compound	system	functional	remark	change in n-type Schottky barrier height, ΔSBH_n (positive with rising EWF) [eV]
N on O's site in a stack of amorphous Al2O3 between Mo(110) electrodes with 6.2 more O per nm²	1.0 Å from the electrode's outer plane at interface 1, at a site bonded to 1 Al + 3 Mo, 8.9×10¹³ per cm²	PBEsol	one site in one model; the defect moves or rebonds away from this site; includes a wider rearrangement of the stack; only its sign was checked against measurements	0.13
Si on Zr's site in a stack of orthorhombic Hf0.5Zr0.5O2 between W(001) electrodes with 6.0 more O per nm²	3.5 Å from the electrode's outer plane at interface 1, in the orthorhombic Hf0.5Zr0.5O2, at a site bonded to 7 O, 7.5×10¹³ per cm²	LAK	one site in one model; the defect moves or rebonds away from this site; includes a wider rearrangement of the stack; another form of the defect shifts it differently; only its sign was checked against measurements	-0.32
C on O's site in a stack of amorphous SiO2 between Mo(110) electrodes with 1.8 more O per nm²	1.4 Å from the electrode's outer plane at interface 1, at a site bonded to 2 Mo + 1 Si, 8.9×10¹³ per cm²	PBEsol	one site in one model; includes a wider rearrangement of the stack; only its sign was checked against measurements	0.09
a C vacancy in a stack of monoclinic HfO2(001) between Ti3AlC(001) electrodes	2.0 Å inside the electrode from interface 1, at a site bonded to 6 Ti, 7.5×10¹³ per cm²	LAK	one site in one model; only its sign was checked against measurements	0.02